First-principles data

amorphous SiO2/largely crystalline HfO2 with an oxide layer of 75% Ti and 25% Mg was studied in r2SCAN with HSE06's opening (remark: a learned potential made the glass), where its theoretical band gap of the slab equals 4.194 eV. Within r2SCAN with HSE06's opening, amorphous SiO2/largely crystalline HfO2 with an oxide layer of 10.9×10¹⁴ cations/cm², of which 50% are Eu and 50% are Lu (remark: a learned potential made the glass; this method failed its lab check; 4f levels left out) is found to have a theoretical band gap of the slab of 4.857 eV.